Simulation summary

ωB97M-V/SMD//B3LYP-D4 run on the second transition state in the aqueous cleavage of the Ge-Si bond of GeH(OH)2-SiH3 (a cluster model of SiGe) by HF2⁻ with NH4⁺, 3 further explicit waters, etchant at 1 mol/L, its parts already together, associative path; at this point: Ge-Si breaks finished: WBI of the Ge–Si bond to the leaving group = 0.14, central Ge atomic charge (IAO) = 1.50 e, leaving Si atom charge (IAO) = -0.27 e
r2SCAN ΔSCF on r2SCAN+rVV10 geometries run on α-cristobalite SiO2(101) with 2.4 OSiMe3 and 2.4 OH per nm², C atom (in C2H2; bonded to H and C, and to Si of the surface) of reacted C2H2 (turned into C3H5 (with CH3 from the slab, on Si)), coverage 0.61 per nm² (remark: its lab check passed, but had no case like this; one of several forms of this termination; other products may be lower) finished: BE(C 1s) relative to E_vac of the surface prior to adsorption (single-line experimental calibration) = 288.36 eV
r²SCAN run on wurtzite CdS (P63mc) with I on 6.25% of the S sites (1.2×10²¹ cm⁻³), periodic array of neutral dopants, at the undoped r2SCAN+rVV10 lattice, no spin-orbit coupling (remark: the same calculation in HSE06 missed its lab check) finished: calculated ΔEg (undoped host, same electron density, jellium background) = -0.037 eV, blue shift of the absorption edge of the undoped host at the same electron concentration in jellium = 1.548 eV, optical effective mass of the undoped host with the same number of electrons added in a jellium background = 0.507 m0, unscreened plasma frequency of the undoped host with the same number of electrons in a jellium background = 1.84 eV
DD-r2SCAN run on 2H-WS2 [P63/mmc], Ti on W's site, net spin 0 μB at charge 0 and 1 μB at charge -1 (remark: such values missed their lab check) finished: vertical emission energy for radiative capture of an electron by the defect in charge state 0 = 1.30 eV, vertical electron photoionization energy of the defect in charge state -1 = 1.31 eV, vertical optical emission energy, defect to valence band, charge -1 before capture = 0.19 eV, vertical photoionisation energy for hole release from charge state 0 = 0.21 eV
r2SCAN + one-dimensional multiphonon theory with HSE06 coupling run on 4H-SiC, pair made of the hydrogen interstitial and a missing carbon atom, C(k) site, total magnetization 0 μ_B (q = +1) and 1 μ_B (q = 0) (remark: other routes probably dominate; such values missed their lab check badly, and real capture can be far faster) finished: direct non-radiative multiphonon capture cross-section for holes at 300 K, defect initially in charge state 0 = 2.6e-20 cm²
r2SCAN on r2SCAN+rVV10 geometries run on (0001) face of wurtzite-structure ZnO after hydroxylation, carrying 5.6 OH bridges per nm², intact adsorbed Mo(CO)6, surface coverage 0.92 nm⁻² (remark: the slab has an unscreened polarization field; a bond of the surface opens) finished: adsorbate-induced vacuum level shift relative to the adsorbate-free surface = 2.22 eV
LC-ωPBE-D3(BJ)/SMD//B3LYP-D4 run on Zr-O bond breaking by acid hydrolysis (H3O⁺, aqueous) in the Zr(OH)3-OZr(OH)3 cluster model of ZrO2, hydrolysis, 1 extra explicit water, 1 M etchant (remark: this method missed its lab check; a structure keeps a stray imaginary mode; the metal has fewer neighbors than in many solids, so may react far more easily than its film; the metal may hold too few waters; with so few waters the barrier may be far off; ωB97M-V's barriers on metals are below measured ones; forms with a further bridge, which can be much lower, were left out) finished: ΔG‡(25 °C, largest rise from reactants or any earlier minimum) = 50.7 kJ/mol, base-10 logarithm of the per-bond Eyring rate in s⁻¹ at 25 °C and an etchant concentration of 1 mol L⁻¹ = 3.9
HSE06 run on tetragonal perovskite TiBaO3, carbon replacing oxygen, Wyckoff 2c, CN = 2 (Ti), d_avg = 1.99 Å (remark: the perfect host is probably unstable at 0 K; an unsure finite-size correction; the host's gap is unsure) finished: (+4/+6) level relative to the valence band maximum = 2.54 eV, (+4/+6) level's depth below the conduction band minimum = 0.81 eV
PBEsol run on Cl at the Σ13 (31-40)[0001] symmetric tilt grain boundary in hcp Ru, one solute atom per 0.83 nm² (remark: only its sign in r2SCAN was checked against measurements) finished: Rice-Wang change in work of separation per solute atom, solute left in its as-cleaved position (negative if embrittling) = -3.13 eV
PBEsol on r2SCAN geometries run on an extra La atom in amorphous WO3, charge +3, mean over cells (remark: not checked against measurements; a learned potential made the glass; may be too low, as a lower state was found; a lower path may be missing) finished: barrier to diffuse 10 Å from its lowest-energy site = 2.07 eV
rev-vdW-DF2 on r2SCAN+rVV10 geometries run on amorphous phase of Y2O3, reaction Y-O + NH3 → Y-NH2 + H-O of one molecule with one Y-O bond, mean value for 3 representative bonds (remark: barely checked against measurements; a learned potential made the glass; probably about 0.2 eV too low, to judge by coupled cluster on molecules; the search is unsure in glasses with a metal; many such bonds gave no path; at some sites the attacked bond doesn't fully break; at some sites it includes a lasting rearrangement of the glass) finished: transition-state energy relative to the gas-phase molecule and pristine glass = 1.78 eV
r2SCAN+rVV10 run on vacancy-compensated Sc-doped Pca2₁ Hf0.75Zr0.25O2, Sc on 12.5% of cation sites and vacancies on 3.12% of O sites, cell and ions relaxed to zero stress, single Hf21Zr7Sc4O62 SQS cell finished: volume per cation site = 33.27 Å3, avg. polar displacement of anions vs. ideal fluorite lattice sites = 0.222 Å
PBEsol run on zinc blende AlN with B on 4.17% of the cation sites and Y on 4.17% of the cation sites, stress-free, one quasi-random Al44B2Y2N48 cell (remark: not checked against measurements) finished: a-axis lattice constant = 4.382 Å
r2SCAN with HSE06 band edges run on Al3InAs4 [P-43m], titanium replacing indium, ordered alloy, chemical potentials referenced to the elemental phases (remark: not checked against measurements) finished: defect formation enthalpy with the Fermi energy at midgap = 0.30 eV, favoured charge state with the Fermi energy at the middle of the band gap = 0.00 e
ωB97M-V/SMD//B3LYP-D4 run on the second transition state in the aqueous cleavage of the Si-As bond of SiF3-AsH2 (a cluster model of arsenic-doped silicon) by OH⁻, 3 further explicit waters, etchant at 1 mol/L, associative path; at this point: Si-As breaks finished: WBI of the Si–As bond to the leaving group = 0.15, central Si atomic charge (IAO) = 2.06 e, leaving As atom charge (IAO) = -0.65 e
r2SCAN+rVV10 run on polar Pca2_1 Hf0.5Zr0.5O2(001) slab between two RuAl(110) electrodes held at the same potential, 8 cation planes thick, ordered alloy, CsCl-type RuAl strained to fit the film, abrupt single-domain model, polarization counted from cubic fluorite, with 1/2 H added for each outermost cation at its top interface, polarized away from the top interface, at the interface that the polarization points away from (remark: not checked against measurements) finished: O(film)–Ru(electrode) contacts per unit interface area = 11.4 per nm², minimum d(O–Ru) across the interface (film O, electrode Ru) = 2.14 Å, interatomic distance averaged over O(film)···Ru(electrode) contacts = 2.25 Å, Zr(film)–Ru(electrode) contacts per unit interface area = 6.3 per nm², minimum d(Zr–Ru) across the interface (film Zr, electrode Ru) = 2.71 Å, interatomic distance averaged over Zr(film)···Ru(electrode) contacts = 3.25 Å